DFT results

r2SCAN on r2SCAN+rVV10 geometries predicts that W-site-doped 2H-WSe2 (P63/mmc) with an atomic ratio Tc/(W + Tc) of 4.17% (6.7×10²⁰ cm⁻³) (bulk layered material, dopants in the neutral charge state, periodically repeated, pristine-host r2SCAN+rVV10 cell, C2v (mm2) point symmetry at the dopant site, without SOC) (remark: not checked against measurements; another form is close in energy, and other methods may prefer it) has a mean energy of the majority-spin Tc d level in the conduction band above the valence band edge of 1.67 eV, a lower band edge of the majority-channel Tc d resonance in the conduction band with respect to the VBM of 1.28 eV, a top of the spin-majority Tc d-derived band in the CB, measured from the VBM of 2.20 eV, a filling of the majority-spin Tc d level in the conduction band of 0.0 % and a localisation on the Tc atom of the majority-spin Tc d band in the conduction band of 32 %.